Calculated properties

SevenNet-0 (machine-learned potential) predicts that L21 AlCo₂Fe (-0.75% uniaxial strain along [111]) has an energy relative to the unstrained cell of 0.497 meV/atom and a uniaxial stress, positive in tension of -1.842 GPa. PET-OMAD-S (machine-learned potential) gives N₂NbZr in Pmmn a volume of 11.1 Å³ per atom. HSE06 predicts that TiAlC2 in P4/mmm (on the lattice of HfAlC2) has a density of states within about 0.2 eV of the Fermi level of 0.453 states/eV per atom and a mean Fermi velocity of 4.842 10⁵ m/s. r²SCAN gives CuIn₆Ni₂Pd₃ in R3̄ (on the lattice of Pd3CuAu2In6) a lowest optical phonon at the zone centre (negative if imaginary) of 55.02 cm⁻¹. r2SCAN+D3(BJ) gives CuF₂ in Cmce a calculated band gap of 1.07 eV. r²SCAN predicts that AsBSi₂ in I4̄2d (-0.75% biaxial strain in the (001) plane) (remark: without LO-TO splitting) has a highest zone-center phonon of 766 cm⁻¹. SCAN predicts that NaCaAs in F-43m has a volume of 27.5 Å³ per atom. HSE06 predicts that Ga4Se7S in P1 has a calculated band gap of 1.53 eV. BEEF-vdW gives AuCuLa₂ in Fm3̄m a volume of 26.6 Å³ per atom. r2SCAN+D3(BJ) predicts that O₆SrV₂ in C2/m has a static dielectric constant of 22.7. LDA+U gives Mg5CdO6 in P-6m2 a volume of 11.6 Å³ per atom. LDA (VWN) predicts that Cl₆Fr₂ScTl in Fm3̄m has a hole mass (harmonic mean over directions) of 0.703 m_e.